Computed values

Crystal; Space group; experiment; Theory; Result
B3N2As; P3m1; -; DFT-r2SCAN; "volumetric mass density 4.496 g/cm³; mean nearest-neighbor separation 1.635 Å; cell parameter a 2.851 Å; c-axis length 7.102 Å; mean distance d_avg of the 4 nearest atoms from the N site 1.677 Å"
lanthanum hexaboride; Pm-3m; density = 4.72 g/cm³ (cubic, CsCl type), a = 4.157 Å (CaB6 type); DFT-PBEsol; "volumetric mass density 4.803 g/cm³; mean nearest-neighbor separation 1.847 Å; cell parameter a 4.130 Å; mean distance d_avg of the 24 nearest atoms from the La site 3.035 Å"
ScTi2FeO6; R3; -; DFT-r2SCAN; "volumetric mass density 4.547 g/cm³; mean nearest-neighbor separation 1.969 Å; cell parameter a 5.167 Å; c-axis length 13.87 Å; mean distance d_avg of the 6 nearest atoms from the Fe site 2.125 Å"
Ti8LiPdZn2; I4/mmm; -; DFT-r2SCAN; "volumetric mass density 5.391 g/cm³; mean nearest-neighbor separation 2.766 Å; cell parameter a 4.196 Å; c-axis length 21.94 Å; mean distance d_avg of the 12 nearest atoms from the Li site 2.858 Å"
Pb4Hg3S6Se; R3m; -; DFT-r2SCAN; "volumetric mass density 6.402 g/cm³; mean nearest-neighbor separation 2.679 Å; cell parameter a 4.216 Å; c-axis length 86.04 Å; mean distance d_avg of the 4 nearest atoms from the Pb site 2.898 Å"
Mn2FePb3; Cmmm; -; DFT-PBEsol; "volumetric mass density 11.35 g/cm³; mean nearest-neighbor separation 2.717 Å; cell parameter a 5.412 Å; b-axis length 9.324 Å; c-axis length 4.567 Å; mean distance d_avg of the 6 nearest atoms from the Pb site 2.743 Å"
ZrSnSe2Te2; P-3m1; -; r²SCAN+rVV10; "volumetric mass density 5.933 g/cm³; mean nearest-neighbor separation 2.788 Å; cell parameter a 3.934 Å; c-axis length 26.03 Å; mean distance d_avg of the 6 nearest atoms from the Sn site 2.831 Å"
HgO; P63mc; HgO (Pnma): density = 11.14 g/cm³ (293 K, red form); DFT-r2SCAN; "volumetric mass density 10.21 g/cm³; cell parameter a 3.799 Å; mean distance d_avg of the 4 nearest atoms from the Hg site 2.276 Å"
MgSnCSe; Amm2; -; DFT-r2SCAN; "volumetric mass density 4.616 g/cm³; mean nearest-neighbor separation 2.279 Å; cell parameter a 7.664 Å; b-axis length 7.643 Å; c-axis length 11.50 Å"
TiNb2AlC2; P6_3/mmc; -; DFT-r2SCAN; "volumetric mass density 6.029 g/cm³; mean nearest-neighbor separation 2.282 Å; cell parameter a 3.096 Å; c-axis length 18.89 Å; mean distance d_avg of the 3 nearest atoms from the Nb site 2.157 Å"
Fe2Pt7; P-31m; -; DFT-PBEsol; "volumetric mass density 18.90 g/cm³; mean nearest-neighbor separation 2.665 Å; cell parameter a 4.740 Å; c-axis length 6.668 Å; mean distance d_avg of the 12 nearest atoms from the Pt site 2.742 Å"
ordered In0.5Al0.5P0.5Sb0.5; P-4m2; -; DFT-r2SCAN; "volumetric mass density 4.479 g/cm³; mean nearest-neighbor separation 2.550 Å; cell parameter a 4.251 Å; c-axis length 12.09 Å; mean distance d_avg of the 4 nearest atoms from the In site 2.674 Å"